DFT-PBEsol run on Al3V2As3 (R32), ↑↓↑↓ spin stacking of (10-10) planes finished: net magnetic moment μ = 0.00 Bohr magnetons per atom
DFT-r2SCAN run on RbNiZrF7 (Cmcm) finished: net magnetic moment μ = 0.20 Bohr magnetons per atom
DFT-PBEsol run on Mo3Fe3AlGe (Pm), biaxially strained by +2.4% in the (010) plane, cell otherwise fixed finished: net magnetic moment μ = 0.81 Bohr magnetons per atom
LDA (VWN) run on TiBiFe2O6 (R3) finished: net magnetic moment μ = 0.02 Bohr magnetons per atom